Calculations on a-Si0.31N0.43H0.26 (mass density 2.112 g cm⁻³) with r2SCAN with HSE06's shift (remark: a learned potential made the glass; this method failed a lab check: refractive index) yield an index of refraction at 633 nm of 1.897.
With r2SCAN with HSE06's shift, we obtain for amorphous Sn42Ga31In27 oxide (remark: a learned potential made the glass) an index of refraction at 633 nm of 2.050.
Calculations on a-ZnO-Al2O3 (molar ratio 85.7:14.3) with r2SCAN with HSE06's shift (remark: a learned potential made the glass) yield an index of refraction at 633 nm of 1.908.
With r2SCAN with HSE06's shift, we obtain for a-Al0.55Si0.3La0.15O1.08N0.38 (remark: a learned potential made the glass) an index of refraction at 633 nm of 1.819.
Calculations on a-HfO2-ZnO-SnO2-Ga2O3 (molar ratio 33:29.7:27.5:9.9) with r2SCAN with HSE06's shift (remark: a learned potential made the glass) yield an index of refraction at 633 nm of 2.014.
With r2SCAN with HSE06's shift, we obtain for a-Ga0.64In0.29Sn0.07O1.535 (remark: a learned potential made the glass) an index of refraction at 633 nm of 1.973.
Calculations on amorphous Zn79In21 oxide with r2SCAN with HSE06's shift (remark: a learned potential made the glass) yield an index of refraction at 633 nm of 2.148.
With r2SCAN with HSE06's shift, we obtain for amorphous Zn33Sn26In21Ga20 oxide (remark: a learned potential made the glass) an index of refraction at 633 nm of 2.024.
With r2SCAN with HSE06's shift, we obtain for a-Al0.95La0.05O0.6N0.6 (remark: a learned potential made the glass) an index of refraction at 633 nm of 1.934.
Calculations on amorphous SnO2/ZnO-doped Ga2O3 (9.1 mol% SnO2 and 9.1 mol% ZnO) with r2SCAN with HSE06's shift (remark: a learned potential made the glass) yield an index of refraction at 633 nm of 1.895.
With r2SCAN with HSE06's shift, we obtain for amorphous Sn57Zn24In11Ga8 oxide (remark: a learned potential made the glass) an index of refraction at 633 nm of 2.065.
Calculations on a-In0.74Sn0.26O1.63 with r2SCAN with HSE06's shift (remark: a learned potential made the glass) yield an index of refraction at 633 nm of 2.138.